Computed values

With PET-OMat-S (machine-learned potential), we obtain for HfRuIn5 (space group P4/mmm) a lowest optical phonon at the zone centre (negative if imaginary) of 70.19 cm⁻¹.